Q: What does r2SCAN ΔSCF on r2SCAN+rVV10 geometries give for a C atom (in C12H29N3Ta; bonded to 2 H, N and C; one of 4 alike) of the adsorbed product of the step O-H* + Ta(NtBu)(NEt2)3 → O-Ta(NtBu)(NEt2)2* + HNEt2 on amorphous Ta$_{2}$O$_{5}$ bearing 4.7 OH groups per square nanometer (adsorption density 0.79 nm⁻²) (remark: its lab check passed, but had no case like this; one small patch, and a learned potential made the glass; the surface is metastable, as it has a lower form; the product may have lower forms)?
A: The core-level C 1s binding energy (from the vacuum level of the adsorbate-free surface, calibrated to one measured line) is 289.48 eV.